DFT results

## Ag2AsKO4 [I-42m, #121]
HSE06 results
calculated minimum direct band gap: 2.77 eV
calculated energy gap including spin-orbit interaction: 1.78 eV